First-principles data

Li₂GeF₆ (lithium hexafluorogermanate) (space group #136), As(Ge) by r2SCAN with HSE06 band edges (remark: further charges may be stable) → transition level above valence band (+1/-1) 5.33 eV, transition level below conduction band (+1/-1) 3.48 eV
Ba3Sc2O5F2 (space group I4/mmm), (001) surface, ending in F over Ba by r2SCAN → tensile surface stress averaged over directions 0.7 N/m
(001) V₂TaC surface (space group #63), TaC termination above V by r2SCAN → work function 3.65 eV
Zn3GaAlSe6 (space group R3), Li on Zn's site by r2SCAN with HSE06 band edges (remark: further charges may be stable) → zero phonon line (electron capture at charge 0) 1.75 eV, relaxation energy (electron capture at charge 0) 0.45 eV, mean phonon energy (electron capture at charge 0) 25 meV, lower bound on the Huang Rhys factor (electron capture at charge 0) 17.7, classical barrier to nonradiative capture (electron capture at charge 0) 0.94 eV, emission peak if radiative (electron capture at charge 0) 1.30 eV
(001) GaNi₂Ti₂Sb surface (space group #122), a half layer of Ni termination above Ti by r2SCAN → work function 3.92 eV
(131̄) Mg₂MnP₂O₈ surface (space group #14), O termination above O, O and O by r2SCAN+U → moment within spheres of topmost atoms (Mn) 4.02 μB
cubic barium stannate, V(O)⁰, under oxygen-rich conditions by r2SCAN → defect formation energy 4.41 eV
GdVₓGa₁₋ₓO₃ (x = 0.625) (space group #62), random alloy by r2SCAN+U → mean nearest neighbour distances (V–O) 2.02 Å, mean nearest neighbour distances (Ga–O) 2.00 Å